Computed values

## a free-standing (111) film of 5 cation layers cut from cubic P-43m HfO2, at -4.5% biaxial strain, bare, held to its symmetry
r2SCAN+rVV10 results
remark: not checked against measurements; keeps its phase only while its symmetry is held
diagonal component of the surface stress tensor along the 6.84 Å cell edge (tension positive): 4.82 N/m
surface stress σs perpendicular to the 6.84 Å cell vector (negative if compressive): 4.80 N/m
magnitude of the surface stress fxy (x along the 6.84 Å cell edge): 0.01 N/m